Simulation summary

HSE run on half-Heusler TiPtGe, titanium vacancy (V(Ti)) finished: (2+/1+) level relative to the valence band maximum = 0.33 eV, (2+/1+) level's depth below the conduction band minimum = 1.30 eV, (1+/0) level relative to the valence band maximum = 0.47 eV, (1+/0) level's depth below the conduction band minimum = 1.16 eV, (0/1-) level relative to the valence band maximum = 0.51 eV, (0/1-) level's depth below the conduction band minimum = 1.11 eV
HSE run on Sr5P8 (C2/m), carbon-on-phosphorus substitution (C(P)), site 4i at 0.29 0 0.74 finished: (2+/1+) level relative to the valence band maximum = 0.03 eV, (2+/1+) level's depth below the conduction band minimum = 1.84 eV, (1+/0) level relative to the valence band maximum = 0.33 eV, (1+/0) level's depth below the conduction band minimum = 1.54 eV, (0/1-) level relative to the valence band maximum = 0.70 eV, (0/1-) level's depth below the conduction band minimum = 1.17 eV
r2SCAN with HSE06 band edges run on olivine-type Mg2SiSe4, hydrogen at an interstitial site (H(i)) finished: (1+/1-) level relative to the valence band maximum = 1.62 eV, (1+/1-) level's depth below the conduction band minimum = 1.44 eV
r2SCAN with HSE06 band edges run on MgZnSeS (R3m), sulfur vacancy (V(S)) (remark: further charges may be stable) finished: (2+/0) level relative to the valence band maximum = 1.30 eV, (2+/0) level's depth below the conduction band minimum = 1.73 eV